According to DFT (PBEsol), manganese substituting for silicon (Mn$_{Si}$) in molybdenum disilicide (space group I4/mmm) (remark: not checked against measurements) has an E$_f$ − E$_f$,min for Mn sites, Mo-rich limit bounded by zero native defect formation energy of 0.00 eV, an E$_f$ − E$_f$,min for Mn sites, Si-rich limit bounded by zero native defect formation energy of 6.02 eV and a ΔE$_f$ relative to the most stable Mn site (midpoint chemical potentials) of 1.70 eV. According to RPBE, Mn on Ru's site in RuAl (space group Pm-3m) (remark: not checked against measurements) has an E$_f$ − E$_f$,min for Mn sites, Ru-rich limit bounded by zero native defect formation energy of 1.33 eV, an E$_f$ − E$_f$,min for Mn sites, Al-rich limit bounded by zero native defect formation energy of 0.00 eV and a ΔE$_f$ relative to the most stable Mn site (midpoint chemical potentials) of 0.29 eV. According to DFT (r2SCAN), manganese substituting for copper (Mn$_{Cu}$) in copper dialuminide (space group I4/mcm) (remark: not checked against measurements; it's magnetic in only some functionals) has an E$_f$ − E$_f$,min for Mn sites, Cu-rich limit bounded by zero native defect formation energy of 0.77 eV, an E$_f$ − E$_f$,min for Mn sites, Al-rich limit bounded by zero native defect formation energy of 0.00 eV and a ΔE$_f$ relative to the most stable Mn site (midpoint chemical potentials) of 0.10 eV. At the DFT (r2SCAN) level, manganese substituting for nickel (Mn$_{Ni}$) in nickel monosilicide (space group Pnma) (remark: not checked against measurements) shows an E$_f$ − E$_f$,min for Mn sites, Ni-rich limit bounded by zero native defect formation energy of 1.14 eV, an E$_f$ − E$_f$,min for Mn sites, Si-rich limit bounded by zero native defect formation energy of 0.00 eV and a ΔE$_f$ relative to the most stable Mn site (midpoint chemical potentials) of 0.00 eV.